First-principles data

## Y6Ge3Se2S (space group C2/m)
DFT-LDA results
density of states within about 0.4 eV of the Fermi level: 0.278 states/eV per atom

## Au4 Ba2 Cd1 Mg1 Zn4 (space group C2/m), keeping the Ba2MgInAu4Zn4 lattice
vdW-DF3-opt1 results
density of states within about 0.4 eV of the Fermi level: 0.452 states/eV per atom

## Au4 In1 Pd7 (space group P-43m)
DFT (PBEsol) results
density of states within about 0.4 eV of the Fermi level: 1.202 states/eV per atom
highest zone-centre vibration of the computed cell: 199.1 cm⁻¹

## Ge2 In3 Sb3 Sn1 (space group R3)
DFT-LDA results
density of states within about 0.4 eV of the Fermi level: 0.377 states/eV per atom

## Ni3 O2 Se4 (space group R3)
rVV10 results
density of states within about 0.4 eV of the Fermi level: 0.669 states/eV per atom
shear modulus (Hill average): 14.71 GPa
Young's modulus (Hill average): 41.53 GPa
highest zone-centre vibration of the computed cell: 628.9 cm⁻¹
Poisson's ratio (Hill average): 0.412

## L12-ordered PtFe3
mBEEF results
density of states within about 0.4 eV of the Fermi level: 0.901 states/eV per atom
spin polarisation near the Fermi level: -71.94 %
largest spin moment on one atom: 3.021 μB
measured: ordered moment = 2.7 μB (Cu3Au type, for Fe, 4.2 K, atomically ordered)

## CuS (space group P63mc), +2.4% biaxial strain in the (0001) plane
DFT (PBEsol) results
density of states within about 0.4 eV of the Fermi level: 0.785 states/eV per atom
energy relative to the unstrained cell: 7.468 meV/atom
mean in-plane stress, positive in tension: 2.869 GPa

## Ca1 La2 Pt3 (space group P4/mmm)
mBEEF results
density of states within about 0.4 eV of the Fermi level: 0.486 states/eV per atom